Simulation summary

[HSE06] AlIn2Sc5 in Fmmm: density of electronic states g(E) within roughly 0.4 eV on either side of the Fermi level = 0.741 states/eV per atom
[r2SCAN+SOC] CS2SeY4 in P2/m (remark: doubtful: it includes the strain energy of another functional's geometry): ΔEf = -1.89 eV per atom
[r2SCAN] Al4CoCu2 (010) in Cm, 5.5-Å-thick slab: magnetic moment per atom = 0.21 μB per atom
[HSE06] Ba3Mn2O9W in P-3m1, neutral missing manganese atom, 30-atom supercell, elemental reference states (remark: doubtful: it includes the strain energy of another functional's geometry): ΔEf = 5.38 eV
[AM05] GeSi5 in P2, carbon substitutional on germanium, site fraction 1/8 (remark: doubtful: it includes the strain energy of another functional's geometry): substitution energy = 1.22 eV
[PBEsol] As3K2 in Fmmm, rubidium substitutional on potassium (8-fold site), site fraction 1/12: substitution energy = 0.02 eV
[r2SCAN+D3(BJ)] Al2B10Ga3P15 in P1, dopants on nearby sites (remark: doubtful: the reference from which the result counts may be unsound): energy change ΔE on forming the pair from isolated defects = 0.150 eV
[optPBE-vdW] Sb5Sc8Sn in I-4, neutral tin on the antimony site (site 2 of 2), 28-atom supercell, elemental reference states (remark: doubtful: it includes the strain energy of another functional's geometry): ΔEf = 0.54 eV
[HSE06] BrNb24Te7 in Cmmm, pair in the far arrangement: density of electronic states g(E) within roughly 0.4 eV on either side of the Fermi level = 0.469 states/eV per atom
[rev-vdW-DF2] BaP2Zr in R-3m (remark: doubtful: the average over energy may be far from the value at the Fermi level itself, and can even change the other way): density of electronic states g(E) within roughly 0.4 eV on either side of the Fermi level = 0.228 states/eV per atom
[PBEsol] MgTiCu4In2 in P4/mmm, V substituting for Ti, 1 in 4: density of electronic states g(E) within roughly 0.4 eV on either side of the Fermi level = 0.388 states/eV per atom
[r2SCAN] AgAu7Bi2In4Sb2 in Cm: computed VBM–CBM gap = 0.00 eV
[PBEsol] F6RhZn (10-10) in R-3, 5.8-Å-thick slab: surface formation energy = 0.32 J m⁻²
[optPBE-vdW] Al2Pt22Rh3 in Fmm2, intermediate pair configuration: density of electronic states g(E) within roughly 0.4 eV on either side of the Fermi level = 1.166 states/eV per atom
[r2SCAN] Na4O4Ti in P-1, neutral missing sodium atom (site 2 of 4), supercell of 36 atoms: total spin magnetic moment of the cell = 1 Bohr magnetons, largest local spin magnetic moment μ_spin = 0.328 Bohr magnetons
[AM05] α-Fe2O3 (11-20) in R-3c, 9.4-Å-thick slab: density of electronic states g(E) within roughly 0.2 eV on either side of the Fermi level = 1.168 states/eV per atom, spin polarization near EF = -44.52 %, largest local spin magnetic moment μ_spin = 2.987 Bohr magnetons